Compound  System  Method  Remark  Result
isolated slab with 6 metal-atom layers built from bulk P42/nmc ZrO2 in the (110) orientation  Miller indices referred to a 3.6 × 3.6 × 5.2 Å cell, clean surface  r²SCAN+rVV10  not checked against measurements; it may have no barrier to the lower form; only metastable; the k-mesh can miss a band edge  χ (bulk CBM, two-surface average) 3.51 eV
free-standing (001) slab of polar orthorhombic (Pca21) HfO2 with 6 cation layers  polar c axis, OH⁻ groups added to the positive face and H⁺ ions to the negative face, 1 of each per 26 Å² surface cell  r²SCAN+rVV10  not checked against measurements; sensitive to the arrangement of H; the k-mesh can miss a band edge  EA (bulk band edge, positive polar face) 1.92 eV; electron affinity χ of the negatively poled surface, referenced to the bulk conduction band minimum 1.82 eV
slab model of the monoclinic Hf0.5Zr0.5O2 (010) surface (P21/c, free-standing, 6 cation layers)  alternating Hf and Zr planes, in-plane lattice parameters relaxed, as-cut areas used, clean surfaces  HSE06 on r²SCAN+rVV10 geometries  not checked against measurements; the k-mesh can miss a band edge  electron affinity χ referenced to the bulk CBM on the side with the higher vacuum level 3.55 eV; electron affinity χ of the lower-E_vac face, referenced to the bulk conduction band minimum 3.52 eV